First-principles data

| crystal | symmetry | system | theory | theoretical smallest direct gap [eV] |
|---|---|---|---|---|
| BaPb2Sn3O9 | P4/mmm, #123 | +3% [110] uniaxial strain | DFT-PBE | 1.175 |